HfPtSi (F-43m) was studied in LDA, where its elastic constant C44 equals 88.99 GPa, its isotropic Poisson ratio (VRH) equals 0.325, its isotropic aggregate VP equals 4.768 km s⁻¹, its transverse sound velocity vt of the polycrystalline aggregate equals 2.429 km s⁻¹ and its Debye temperature ΘD from the average sound velocity equals 309.2 K.